We ran PBEsol on Sr2CaV2O7 in Amm2 (remark: doubtful: the cell and its end members may not have kept one structure) and found that its Sr3V2O7–Ca3V2O7 mixing energy (I4/mmm endmembers as reference) is 9.445 meV atom⁻¹.

We ran PBEsol on Ca3O14Sr3V4 in Cmmm, No. 65 (remark: doubtful: the cell and its end members may not have kept one structure) and found that its Sr3V2O7–Ca3V2O7 mixing energy (I4/mmm endmembers as reference) is 8.250 meV atom⁻¹.